DFT results

Y$_{6}$ZrO$_{12}$ in R$\bar{3}$ by r2SCAN -> mean Y Bader volume 12.4 Å3, mean Zr Bader volume 10.3 Å3, mean O Bader volume 14.8 Å3
La$_{3}$Sc in C2/m by r2SCAN -> mean La Bader volume 35.6 Å3, mean Sc Bader volume 27.9 Å3
CrCoAs2 in P-3m1 by r2SCAN -> mean Cr Bader volume 10.9 Å3, mean Co Bader volume 11.0 Å3, mean As Bader volume 19.2 Å3
Y2CuGa3 in P3m1 by r2SCAN -> mean Y Bader volume 16.0 Å3, mean Cu Bader volume 19.0 Å3, mean Ga Bader volume 22.5 Å3